First-principles data

We ran PET-OMat-S (machine-learned potential) on tetragonal MgRhNi₂C (magnesium rhodium nickel carbide) in P4/mmm and found that its shear modulus (Hill average) is 69.21 GPa, its Young's modulus (Hill average) is 184.1 GPa, its elastic constant C11 is 291.7 GPa, its elastic constant C12 is 116.1 GPa, its elastic constant C13 is 111.7 GPa and its elastic constant C33 is 374.4 GPa.
We ran r²SCAN on hexagonal Hf₂ScN (hafnium scandium nitride) in P6₃/mmc (uniaxially strained by +2.4% along [112̄0]) and found that its density of states within about 0.2 eV of the Fermi level is 0.811 states/eV per atom, its energy relative to the unstrained cell is 6.886 meV/atom and its uniaxial stress, positive in tension is 5.129 GPa.